First-principles data

1. RbMgBO3 (No. 198), (201) face: r²SCAN surface energy 0.80 J/m²
2. BaAu3Cd2 (No. 62), (210) face: r²SCAN surface energy 0.70 J/m²
3. Mn2Pd5Sn (Pbam), (011) surface: r2SCAN+rVV10 surface energy 1.92 J/m²
4. PdGa2 (Fm-3m), (110) surface: r²SCAN surface energy 1.06 J/m²
5. Freon 13 (No. 36), (100) face: r2SCAN+rVV10 surface energy 0.08 J/m²
6. Ta2BC (No. 63), (101) face: r²SCAN surface energy 2.28 J/m²
7. CuInGeSe4 (I-4), (101) surface: r²SCAN (remark: may be polar) surface energy 0.46 J/m²
8. SrCaCu(PO4)2 (No. 2), (-111) face: r2SCAN+U surface energy 0.63 J/m²
9. AgCdAlTe3 (No. 9), (101) face: r²SCAN surface energy 0.27 J/m²
10. Tm4RhAg (No. 216), (100) face: r²SCAN surface energy 1.25 J/m²
11. Ag6HgBr8 (No. 225), (110) face: r²SCAN surface energy 0.21 J/m²
12. Hf5Al3N (P63/mcm), (20-21) surface: r²SCAN surface energy 2.17 J/m²
13. La4Cu (No. 87), (310) face: r²SCAN surface energy 0.77 J/m²
14. Ba(BF4)F (No. 31), (010) face: r²SCAN surface energy 0.26 J/m²
15. YMoN2 (Pnma), (102) surface: r²SCAN surface energy 2.03 J/m²
16. Ca3YZn4 (No. 123), (104) face: r²SCAN surface energy 0.83 J/m²